Simulation summary

Crystal, Symmetry, Functional, Compression modulus [GPa], measured
β-H2NiO2, -, LDA+U, 87, bulk modulus = 88 GPa
ordered IrGe0.25Si0.75, No. 146, MACE-MPA-0 (machine-learned potential), 272, -
ordered Sn0.5Si0.5O2, No. 18, MACE-MPA-0 (machine-learned potential), 229, -
Ge3Si2C, No. 119, SevenNet-l3i5 (machine-learned potential), 91, -